DFT results

Task: estimate the optB88-vdW//rev-vdW-DF2 result for the elementary step RuOF* → RuO* + F* on Zn-covered Ru(0001) with 13.8 preadsorbed Zn atoms per nm² (1.02 nm² cell) (remark: the same calculation in rev-vdW-DF2 missed its lab check on clean surfaces' barriers).
Answer: E_TS − E_IS, with the adsorbed reactant as initial state 0.15 eV and change in transition-state energy from the clean surface, with both energies relative to the gas -1.37 eV

Q: What does RPBE//rev-vdW-DF2 give for the dissociation of adsorbed CpH into adsorbed Cp and H on Mo(110)?
A: The E_TS − E_IS, with the adsorbed reactant as initial state is 0.32 eV and the transition-state energy relative to the gas-phase reactant is -0.80 eV.

Q: What does RPBE//rev-vdW-DF2 give for the elementary step AlH2Cl* → AlH2* + Cl* at the Al/Co-terminated (110) surface of CoAl?
A: The E_TS − E_IS, with the adsorbed reactant as initial state is 1.06 eV and the transition-state energy relative to the gas-phase reactant is -1.90 eV.

Task: estimate the optB88-vdW//rev-vdW-DF2 result for decomposition of adsorbed CH3N(CH)NH2 to adsorbed CH3NCH and adsorbed NH2 on the Ni(111) surface (remark: the same calculation in rev-vdW-DF2 missed its lab check).
Answer: E_TS − E_IS, with the adsorbed reactant as initial state 0.30 eV

Q: What does rev-vdW-DF2 give for the elementary step cyclo[CCHCHCHCH]_ads → CHCHCHCHC_ads at the Al/Ni-terminated NiAl(110) surface (remark: this method missed its lab check)?
A: The E_TS − E_IS, with the adsorbed reactant as initial state is 1.16 eV.

Q: What does optB88-vdW//rev-vdW-DF2 give for SiO* dissociation to O* and Si* on the Rh(111) surface (remark: the same calculation in rev-vdW-DF2 missed its lab check)?
A: The E_TS − E_IS, with the adsorbed reactant as initial state is 1.06 eV and the transition-state energy relative to the gas-phase reactant is -1.75 eV.

Task: estimate the rev-vdW-DF2 result for the elementary step CH3CHNCH3* → CH3CNCH3* + H* at the Al/Ir-terminated (110) surface of IrAl (remark: this method missed its lab check).
Answer: E_TS − E_IS, with the adsorbed reactant as initial state 0.50 eV and transition-state energy relative to the gas-phase reactant -0.98 eV

Q: What does rev-vdW-DF2 give for *CH2NH2 → *CH2NH + *H on TaSi2(10-12) (Si-terminated) (remark: this method missed its lab check)?
A: The E_TS − E_IS, with the adsorbed reactant as initial state is 1.23 eV.

Q: What does optB88-vdW//rev-vdW-DF2 give for the H-transfer step from adsorbed CHCHCHO to the Cu(111) surface, CHCHCHO* → CHCHCO* + H* (remark: the same calculation in rev-vdW-DF2 missed its lab check)?
A: The E_TS − E_IS, with the adsorbed reactant as initial state is 0.99 eV.

Task: estimate the rev-vdW-DF2 result for the surface reaction CH2CHC(ads) → CH2(ads) + CHC(ads) on Co/Si-terminated CoSi(100) with preadsorbed Si at a coverage of 15.4 nm⁻² (1.17 nm² cell) (remark: this method missed its lab check on clean surfaces' barriers; the barrier may be too high, as the path starts above the reactants' lowest state).
Answer: E_TS − E_IS, with the adsorbed reactant as initial state 2.54 eV and change in transition-state energy from the clean surface, with both energies relative to the gas 0.76 eV

Task: estimate the RPBE//rev-vdW-DF2 result for the reaction Rh(acac)3* → Rh(acac)2* + acac* on Al/Rh-terminated RhAl(110) (acac: acetylacetonate) (remark: DFT didn't follow the whole path; the reactant is unbound in this method, so this means little).
Answer: E_TS − E_IS, with the adsorbed reactant as initial state 0.95 eV

Q: What does rev-vdW-DF2 give for splitting of chemisorbed SiF2N(CH3)2 into adsorbed SiFN(CH3)2 and a fluorine adatom on Si-terminated MoSi2(112) with the tetragonal structure (remark: this method missed its lab check)?
A: The E_TS − E_IS, with the adsorbed reactant as initial state is 0.71 eV.

Q: What does RPBE//rev-vdW-DF2 give for the bond scission of adsorbed SiBr2N(CH3)2 that gives N(CH3)2* and SiBr2* on the Si-terminated (110) surface of Mo3Si?
A: The E_TS − E_IS, with the adsorbed reactant as initial state is 0.55 eV.

Task: estimate the optB88-vdW//rev-vdW-DF2 result for the reaction cyclo[CCHCHCHCH]* → cyclo[CCCHCHCH]* + H* on Si-terminated CoSi2(111) (remark: the same calculation in rev-vdW-DF2 missed its lab check).
Answer: E_TS − E_IS, with the adsorbed reactant as initial state 1.12 eV

Task: estimate the optB88-vdW//rev-vdW-DF2 result for the reaction SiH2CH3* → CH3* + SiH2* on Si-terminated NbSi2(10-12) (remark: the same calculation in rev-vdW-DF2 missed its lab check).
Answer: E_TS − E_IS, with the adsorbed reactant as initial state 1.13 eV

Q: What does r2SCAN+rVV10//rev-vdW-DF2 give for Al(CH3)3I(ads) → Al(CH3)3(ads) + I(ads) on Al-terminated γ-TiAl(110) (remark: the same calculation in rev-vdW-DF2 missed its lab check; only an estimate, as no saddle converged; the slab's lower magnetic state isn't used)?
A: The E_TS − E_IS, with the adsorbed reactant as initial state is 0.34 eV.

Task: estimate the optB88-vdW//rev-vdW-DF2 result for the reaction Ti(C6H6)* → Ti(cyclo[CCHCHCHCHCH])* + H* on Si-terminated C54-TiSi2(111) (remark: the same calculation in rev-vdW-DF2 missed its lab check; the barrier may be too low, as DFT didn't follow the whole path).
Answer: E_TS − E_IS, with the adsorbed reactant as initial state 1.93 eV

Q: What does r2SCAN+rVV10//rev-vdW-DF2 give for the reaction CH4* → CH3* + H* on Al-terminated RuAl(100) precovered with 7.4 CH3 per nm² (1.07 nm² cell) (remark: the same calculation in rev-vdW-DF2 missed its lab check on clean surfaces' barriers; the layer rearranges into a higher form than its reference, and a lower one may exist)?
A: The E_TS − E_IS, with the adsorbed reactant as initial state is 1.73 eV, the reverse activation barrier from the separately adsorbed products is 1.13 eV, the transition-state energy relative to the gas-phase reactant is 1.61 eV and the change in transition-state energy from the clean surface, with both energies relative to the gas is 0.21 eV.

Q: What does rev-vdW-DF2 give for CH3CC* -> CH2CC* + H* on IrSi(011) with Si termination, in the b < a < c setting (remark: this method missed its lab check)?
A: The E_TS − E_IS, with the adsorbed reactant as initial state is 1.22 eV.

Q: What does rev-vdW-DF2 give for decomposition of adsorbed CHCC to adsorbed CH and adsorbed C2 on the W(110) surface (remark: this method missed its lab check)?
A: The E_TS − E_IS, with the adsorbed reactant as initial state is 0.34 eV.

Q: What does RPBE//rev-vdW-DF2 give for the surface reaction SiF3N(CH3)2_ads → N(CH3)2_ads + SiF3_ads on tetragonal WSi2(112), Si termination (remark: the reactant is unbound in this method, so this means little)?
A: The E_TS − E_IS, with the adsorbed reactant as initial state is 0.76 eV.

Q: What does RPBE//rev-vdW-DF2 give for the elementary step C2H6* → C2H5* + H* on the Si-terminated (210) surface of TiSi (cell with b < c < a) (remark: the reactant is unbound in this method, so this means little)?
A: The E_TS − E_IS, with the adsorbed reactant as initial state is 1.34 eV.

Task: estimate the RPBE//rev-vdW-DF2 result for decomposition of adsorbed (CH3)2NNH2 to adsorbed N(CH3)2 and adsorbed NH2 on the Ir(111) surface.
Answer: E_TS − E_IS, with the adsorbed reactant as initial state 0.20 eV and transition-state energy relative to the gas-phase reactant -0.27 eV

Q: What does r2SCAN+rVV10//rev-vdW-DF2 give for the splitting of adsorbed BN into boron and nitrogen adatoms on the ruthenium/silicon-terminated (110) face of RuSi with the CsCl crystal structure (remark: the same calculation in rev-vdW-DF2 missed its lab check; the surface itself rearranges; only an estimate, as no saddle converged)?
A: The E_TS − E_IS, with the adsorbed reactant as initial state is 1.55 eV.